an O vacancy in amorphous InGaZnO4 of low density (5.53 g/cm³), 168-atom sample no. 1 | HISS (remark: a learned potential made the glass; not checked against measurements) | E_m (long-range, from the deepest site), q = +2: 1.67 eV
amorphous SiO₂ with 4.1 OH per 100 Å² of surface, reaction O-H* + HfCp2Cl2 → O-Hf(C5H5)Cl2* + CpH (HfCp2Cl2 = dichlorobis(cyclopentadienyl)hafnium), A = 1.45 nm², P = 10 Pa | transition-state theory on ωB97M-V//r²SCAN+rVV10 (remark: r2SCAN+rVV10 missed its lab check on sticking probabilities; a higher saddle may lie on the way; includes a surface proton's move; one patch of a glass that a learned potential made; the adsorbed and transition states count from slightly different forms of the surface; the slab has a lower form; with estimated vibrations) | log10 of the net rate per site in s⁻¹ at 150 °C, for this reaction in the absence of competing ones: -6.0 | log10 of the net rate per site in s⁻¹ at 250 °C, for this reaction in the absence of competing ones: -4.5 | log10 of the net rate per site in s⁻¹ at 350 °C, for this reaction in the absence of competing ones: -4.3 | log10 of the net rate per site in s⁻¹ at 450 °C, for this reaction in the absence of competing ones: -4.1